We ran PET-OMat-S (machine-learned potential) on AuLaNaAs (space group F-43m, #216) and found that its Voigt–Reuss–Hill shear modulus is 22.39 GPa, its isotropic Young's modulus in the Voigt–Reuss–Hill (VRH) scheme is 58.86 GPa, its elastic constant C11 is 98.25 GPa, its elastic constant C12 is 30.20 GPa, its elastic constant C44 is 16.82 GPa and its isotropic Poisson ratio (VRH) is 0.315.
When Cu2YBaGe2 (space group P-3m1, #164) is calculated with PET-OMat-S (machine-learned potential), the Voigt–Reuss–Hill shear modulus is 33.89 GPa, the isotropic Young's modulus in the Voigt–Reuss–Hill (VRH) scheme is 85.91 GPa, the elastic constant C11 is 127.1 GPa, the elastic constant C12 is 26.90 GPa, the elastic constant C13 is 43.65 GPa and the elastic constant C33 is 78.91 GPa.